{"compound": "CdZnSe2", "space_group": "Cm", "system": "Sm on Cd's site, site 2a at 0.24 0 0.73, in the growth that favours it most", "method": "r2SCAN+rVV10 with HSE06 band edges", "formation energy with Fermi level at valence band top (charge +1) [eV]": 0.04, "formation energy with Fermi level at valence band top (charge 0) [eV]": 1.87}
{"compound": "Cr₀.₅V₀.₅", "space_group": "Im3̄m", "system": "random mixed crystal", "method": "r2SCAN", "mixing energy [meV/atom]": 45.3, "interaction parameter [eV per shared site]": 0.181, "density [g/cm³]": 6.67, "volume above Vegard's law [%]": -2.3}
{"compound": "Nb₃Te₂S₂", "space_group": "P6₃/m", "system": "random mixed crystal", "method": "r2SCAN+rVV10", "mixing energy [meV/atom]": 59.7, "interaction parameter [eV per shared site]": 0.418, "density [g/cm³]": 6.28, "volume above Vegard's law [%]": 0.6}
{"compound": "CH₃NH₃AsO₂·H₂O", "space_group": "P2₁", "system": "(0 0 1) surface, H-terminated, with O beneath, from the bulk band edges", "method": "HSE06", "electron affinity [eV]": 0.92}
{"compound": "2H-WSe₂", "system": "interstitial Mo atom (Moᵢ), growth conditions most conducive to defect formation", "method": "r2SCAN+rVV10 with HSE06 band edges", "remark": "further charges may be stable", "formation energy with Fermi level in mid gap [eV]": 5.51}
{"compound": "K₂CdO₂", "space_group": "Pbcn", "system": "interstitial H atom (Hᵢ), growth conditions most conducive to defect formation", "method": "r2SCAN with HSE06 band edges", "remark": "further charges may be stable", "formation energy with Fermi level at valence band top (charge +1) [eV]": -0.97, "formation energy with Fermi level at valence band top (charge -1) [eV]": 4.63}
{"compound": "LiGaSi2O6", "space_group": "C2/c", "system": "Mg on Ga's site", "method": "r2SCAN with HSE06 band edges", "remark": "further charges may be stable; The perfect crystal gains by a distortion that a defect or a carrier set off in another calculation, so it is probably unstable at 0 K, and these numbers are for the undistorted form", "emission width at 300 K (electron capture at charge 0) [eV]": 0.85}
{"compound": "ZnGa₂O₄", "space_group": "Imma", "system": "neutral Zn vacancy defect (Vac_{Zn}), zinc-rich environment", "method": "r2SCAN", "unrelaxed formation energy [eV]": 6.70}